Calculated properties

We ran r2SCAN+rVV10 on a surface O atom (bonded to H and 2 La, and to Zr of the adsorbate; donating an H bond to O; level with the adsorbate-free surface's top heavy atom; one of 2 alike) beside the adsorbed product of the step O-H* + ZrCl4 → O-ZrCl3* + HCl on hydroxylated hexagonal La2O3(0001) with a surface OH concentration of 10.0 × 10¹⁴ cm⁻² (adsorption density 0.83 nm⁻²) (remark: one of several forms of this termination; the surface is metastable, as it has a lower form; the product may have lower forms) and found that its interatomic distance between bonded O and H atoms is 0.97 Å, its shortest O–La bond is 2.53 Å, its length of the longest oxygen–lanthanum bond is 2.92 Å, its O(surface)-Zr(adsorbate) bond distance is 2.14 Å and its r(H···O) as hydrogen-bond donor is 2.11 Å.

We ran optB86b-vdW on r2SCAN geometries on vacancy-assisted platinum migration in MoC [No. 187] (substitutional on the C site, paired with V_C) (remark: not checked against measurements; the host rearranges differently round the pair and the lone vacancy) and found that its impurity–vacancy binding energy (positive if attractive) is 1.06 eV.